According to MACE-MPA-0 (machine-learned potential), NaRbS (P-6m2) has a formation energy of -0.98 eV per atom.
According to r²SCAN+rVV10, Al2Ga4N3P3 (C222) has a formation energy of -0.53 eV per atom.
According to DFT (LDA), Fe2BaSbAs (I4mm) (remark: doubtful: it includes the strain energy of another functional's geometry) has a formation energy of -0.45 eV per atom.
According to DFT-PBEsol, Na2AgSb (Cmcm) has a formation energy of -0.33 eV per atom.
According to DFT-PBEsol, Hf2TiGeO8 (Cmm2) has a formation energy of -2.92 eV per atom.
At the r²SCAN+D3(BJ)-ATM level, Al3PdZr2 (R-3m) shows a formation energy of -0.75 eV per atom.
According to DFT-HSE06, V2GaInO8 (C2/m) has a formation energy of -2.17 eV per atom.
According to DFT-HSE06, SrCa3Ag6Ga2 (R3m) has a formation energy of -0.28 eV per atom.
At the MACE-MPA-0 (machine-learned potential) level, InAuIrZr (F-43m) shows a formation energy of -0.43 eV per atom.
At the r²SCAN+rVV10 level, ZrTiSnS6 (Cm) shows a formation energy of -1.31 eV per atom.
According to DFT-r2SCAN, Ga3AlNAs3 (Pmm2) has a formation energy of -0.33 eV per atom.
At the MS-B86bl level, AlCuIr2 (P4mm) shows a formation energy of -0.20 eV per atom.